Computed values

orthorhombic thulium aluminum oxide TmAlO3 (space group Pnma) by DFT-HSE06 (remark: 4f moments left out) -> net spin moment 0.00 μB per atom
zinc-blende AlAs (space group F-43m) by DFT-HSE06 -> calculated energy band gap 2.10 eV; vs experiment: band gap 2.2 eV (0 K)
monoclinic Cd31CmPTe23S8 (space group Cm) by r2SCAN+rVV10 -> formation energy with respect to competing phases 34 meV per atom
rhombohedral barium oxide Ba4O3 (space group R-3m), (01-18) facet by r2SCAN+rVV10 -> surface formation energy 0.43 J/m2
tetragonal Ag2 Hg2 Nb1 Sn1 Zr14 (space group P42/m), (121) facet by r2SCAN+rVV10 -> surface formation energy 2.14 J/m2
orthorhombic In2 Se1 Te2 (space group Imm2) by r2SCAN+rVV10 -> rigidity modulus 14 GPa, Young's modulus 36 GPa
CoPd7 (space group I4/mmm), (112) surface by RPBE -> electron work function 4.68 eV
monoclinic Be2 S3 Se1 Zn2 (space group P21) by r2SCAN+rVV10 -> atomic volume 17.4 Å^3/atom
monoclinic vanadium fluoride VF4 (space group P21/c) by r2SCAN+U+rVV10 -> interlayer sliding barrier 10.27 meV/Å^2
cubic Zr3Pt intermetallic (space group Pm-3n) by DFT-r2SCAN -> formation enthalpy -0.60 eV/atom
orthorhombic actinium gallium nitride Ac3GaN4 (space group Pnma) by r2SCAN+rVV10 -> volumetric mass density 9.62 g/cm3, formation energy with respect to competing phases 137 meV per atom, E_coh 5.34 eV/atom
triclinic Li3 O12 S3 V1 (space group P-1) by DFT-r2SCAN (remark: the magnetic order is undecided) -> maximum atomic magnetic moment μ_max 1.56 μB, saturation magnetic polarisation Js 0.10 T, ferromagnetic stabilization energy relative to the lowest competing magnetic order 0.0 meV per magnetic atom